Simulation summary

We ran r2SCAN+rVV10 on rescaled rev-vdW-DF2 geometries on B in place of one Si atom 4.4 Å below the Si-terminated tetragonal WSi2(112) surface (remark: the same calculation in rev-vdW-DF2 missed its lab check on pure metals) and found that its substitution energy of B for Si (B referenced to gas-phase BH3 minus 3/2 H2, Si to solid Si) is 0.73 eV. We ran transition-state theory on r2SCAN+rVV10 on an individual Cu ad-atom on Cu(100) whose topmost layer has one in four atoms replaced by In (remark: not checked against measurements; the adatom is metastable, as it's lower once it enters or rearranges the surface; the added element's arrangement is assumed) and found that its per-path rate constant for hopping in the lowest-barrier direction at 25 °C is 7100 s⁻¹, its per-path rate constant for hopping in the lowest-barrier direction at 100 °C is 440000 s⁻¹, its per-path rate constant for hopping in the lowest-barrier direction at 250 °C is 4.9e+07 s⁻¹ and its per-path rate constant for hopping in the lowest-barrier direction at 400 °C is 6.7e+08 s⁻¹.